r²SCAN gives body-centered cubic Ta ((001) biaxial strain, ε = +1%) a ρ$_{0λ}$ within the basal plane of 4.471 10⁻¹⁶ Ω m², a c-axis resistivity scaling figure of merit (ρ$_{0λ}$) of 4.215 10⁻¹⁶ Ω m², a strain energy of 2.330 meV atom⁻¹ and a half-trace of the in-plane stress tensor (compression negative) of 2.368 GPa.
r²SCAN gives tetragonal NbCu$_2$Ir (P4/mmm, #123) (at the lattice parameters of NbRu$_2$Ir) a ρ$_{0λ}$ within the basal plane of 6.608 10⁻¹⁶ Ω m² and a c-axis resistivity scaling figure of merit (ρ$_{0λ}$) of 13.65 10⁻¹⁶ Ω m².
LDA gives tetragonal ZrH$_2$ a ρ$_{0λ}$ within the basal plane of 19.83 10⁻¹⁶ Ω m² and a c-axis resistivity scaling figure of merit (ρ$_{0λ}$) of 17.85 10⁻¹⁶ Ω m².
GGA-PBEsol predicts that hexagonal LaCu$_2$ (P6/mmm, #191) (at a pressure of 7.5 GPa) has a ρ$_{0λ}$ within the basal plane of 9.344 10⁻¹⁶ Ω m² and a c-axis resistivity scaling figure of merit (ρ$_{0λ}$) of 13.64 10⁻¹⁶ Ω m².
r²SCAN gives hexagonal W$_2$NbC$_3$ (P$\bar{6}$m2, #187) a ρ$_{0λ}$ within the basal plane of 11.01 10⁻¹⁶ Ω m², a c-axis resistivity scaling figure of merit (ρ$_{0λ}$) of 39.79 10⁻¹⁶ Ω m², a Poisson's ratio ν$_H$ in the Hill approximation of 0.243, a polycrystalline longitudinal sound velocity of 7.135 km s⁻¹, a shear sound speed (polycrystalline) of 4.160 km s⁻¹ and a θ$_D$ from the mean sound velocity of 622.1 K.
r²SCAN gives RuMo (R-3m) a ρ$_{0λ}$ within the basal plane of 4.181 10⁻¹⁶ Ω m² and a c-axis resistivity scaling figure of merit (ρ$_{0λ}$) of 6.277 10⁻¹⁶ Ω m².
GGA-PBEsol predicts that ε-HfH$_2$ ((001) biaxial strain, ε = -1.6%) has a ρ$_{0λ}$ within the basal plane of 17.59 10⁻¹⁶ Ω m², a c-axis resistivity scaling figure of merit (ρ$_{0λ}$) of 16.61 10⁻¹⁶ Ω m², a strain energy of 2.780 meV atom⁻¹ and a half-trace of the in-plane stress tensor (compression negative) of -2.892 GPa.
r²SCAN predicts that hexagonal MoVN$_2$ (P$\bar{6}$m2, #187) has a ρ$_{0λ}$ within the basal plane of 8.190 10⁻¹⁶ Ω m² and a c-axis resistivity scaling figure of merit (ρ$_{0λ}$) of 90.22 10⁻¹⁶ Ω m².
r²SCAN predicts that hcp Lu has a ρ$_{0λ}$ within the basal plane of 15.34 10⁻¹⁶ Ω m² and a c-axis resistivity scaling figure of merit (ρ$_{0λ}$) of 5.943 10⁻¹⁶ Ω m².
r²SCAN gives hcp Mg (at a pressure of 2 GPa) a ρ$_{0λ}$ within the basal plane of 10.86 10⁻¹⁶ Ω m² and a c-axis resistivity scaling figure of merit (ρ$_{0λ}$) of 9.819 10⁻¹⁶ Ω m².
r²SCAN predicts that Pt (Fm-3m) (+1.2% biaxial strain in the (001) plane) has a ρ$_{0λ}$ within the basal plane of 3.695 10⁻¹⁶ Ω m², a c-axis resistivity scaling figure of merit (ρ$_{0λ}$) of 3.608 10⁻¹⁶ Ω m², a strain energy of 2.855 meV atom⁻¹ and a half-trace of the in-plane stress tensor (compression negative) of 2.419 GPa.
GGA-PBEsol gives cubic LaH$_2$ ((001) biaxial strain, ε = -0.5%) a ρ$_{0λ}$ within the basal plane of 16.60 10⁻¹⁶ Ω m², a c-axis resistivity scaling figure of merit (ρ$_{0λ}$) of 16.98 10⁻¹⁶ Ω m², a strain energy of 0.193 meV atom⁻¹ and a half-trace of the in-plane stress tensor (compression negative) of -0.427 GPa.
r²SCAN gives hexagonal close-packed Ti ((0001) biaxial strain, ε = +3%) a ρ$_{0λ}$ within the basal plane of 11.83 10⁻¹⁶ Ω m², a c-axis resistivity scaling figure of merit (ρ$_{0λ}$) of 11.68 10⁻¹⁶ Ω m², a strain energy of 19.92 meV atom⁻¹ and a half-trace of the in-plane stress tensor (compression negative) of 5.843 GPa.
r²SCAN gives tetragonal Ti$_2$Cd (I4/mmm, #139) ((001) biaxial strain, ε = -0.8%) a ρ$_{0λ}$ within the basal plane of 14.78 10⁻¹⁶ Ω m², a c-axis resistivity scaling figure of merit (ρ$_{0λ}$) of 30.02 10⁻¹⁶ Ω m², a strain energy of 1.468 meV atom⁻¹ and a half-trace of the in-plane stress tensor (compression negative) of -1.602 GPa.
GGA-PBEsol gives D022 TaAl$_3$ a ρ$_{0λ}$ within the basal plane of 55.53 10⁻¹⁶ Ω m² and a c-axis resistivity scaling figure of merit (ρ$_{0λ}$) of 40.94 10⁻¹⁶ Ω m².
GGA-PBEsol gives hcp Tc a ρ$_{0λ}$ within the basal plane of 5.513 10⁻¹⁶ Ω m² and a c-axis resistivity scaling figure of merit (ρ$_{0λ}$) of 3.797 10⁻¹⁶ Ω m².
GGA-PBEsol predicts that fluorite-type NbH$_2$ (Fm$\bar{3}$m, #225) (+2.4% uniaxial deformation along [001]) has a ρ$_{0λ}$ within the basal plane of 8.576 10⁻¹⁶ Ω m², a c-axis resistivity scaling figure of merit (ρ$_{0λ}$) of 7.344 10⁻¹⁶ Ω m², a strain energy of 2.544 meV atom⁻¹ and a stress along the uniaxial loading direction (positive for tension) of 4.507 GPa.
GGA-PBEsol predicts that HfNbN2 (P-6m2) (on the lattice of HfWN2) has a ρ$_{0λ}$ within the basal plane of 10.22 10⁻¹⁶ Ω m² and a c-axis resistivity scaling figure of merit (ρ$_{0λ}$) of 24.34 10⁻¹⁶ Ω m².
r²SCAN gives beta-Sn (I4$_1$/amd, #141) ((001) biaxial strain, ε = +1.6%) a ρ$_{0λ}$ within the basal plane of 8.296 10⁻¹⁶ Ω m², a c-axis resistivity scaling figure of merit (ρ$_{0λ}$) of 9.789 10⁻¹⁶ Ω m² and a half-trace of the in-plane stress tensor (compression negative) of 1.081 GPa.
r²SCAN predicts that rock-salt YSe (Fm$\bar{3}$m, #225) ((001) biaxial strain, ε = +1%) has a ρ$_{0λ}$ within the basal plane of 10.96 10⁻¹⁶ Ω m², a c-axis resistivity scaling figure of merit (ρ$_{0λ}$) of 10.67 10⁻¹⁶ Ω m², a strain energy of 3.352 meV atom⁻¹ and a half-trace of the in-plane stress tensor (compression negative) of 2.131 GPa.
GGA-PBE predicts that Pd (-1.2% uniaxial deformation along [001]) has a ρ$_{0λ}$ within the basal plane of 4.294 10⁻¹⁶ Ω m², a c-axis resistivity scaling figure of merit (ρ$_{0λ}$) of 4.379 10⁻¹⁶ Ω m², a strain energy of 0.452 meV atom⁻¹ and a stress along the uniaxial loading direction (positive for tension) of -0.899 GPa.
r²SCAN predicts that Ta3Ru2W (P4/mmm) has a ρ$_{0λ}$ within the basal plane of 11.20 10⁻¹⁶ Ω m², a c-axis resistivity scaling figure of merit (ρ$_{0λ}$) of 28.41 10⁻¹⁶ Ω m², a Poisson's ratio ν$_H$ in the Hill approximation of 0.337, a polycrystalline longitudinal sound velocity of 4.967 km s⁻¹, a shear sound speed (polycrystalline) of 2.461 km s⁻¹ and a θ$_D$ from the mean sound velocity of 325.7 K.
r²SCAN gives hexagonal MoP a ρ$_{0λ}$ within the basal plane of 13.02 10⁻¹⁶ Ω m² and a c-axis resistivity scaling figure of merit (ρ$_{0λ}$) of 9.297 10⁻¹⁶ Ω m².
r²SCAN gives trigonal CuRh (P$\bar{3}$m1, #164) a ρ$_{0λ}$ within the basal plane of 6.236 10⁻¹⁶ Ω m² and a c-axis resistivity scaling figure of merit (ρ$_{0λ}$) of 7.998 10⁻¹⁶ Ω m².